Calculated properties

compound	space group	theory	maximum local spin moment [μ_B]
K2Ni2O3	P43212	DFT-r2SCAN	1.550